## N2H4(ads) on NH-precovered Rh(111) with a NH areal density of 7.9 × 10^14 cm⁻², cell cross-section 1.01 nm^2
rev-vdW-DF2 results
remark: the layer rearranges into a higher form than its reference, and a lower one may exist
shortest N–Rh bond length between adsorbate and surface: 2.18 angstrom
longest nitrogen-hydrogen bond length in the adsorbate: 1.03 angstrom
d(N–N) in the adsorbate: 1.45 angstrom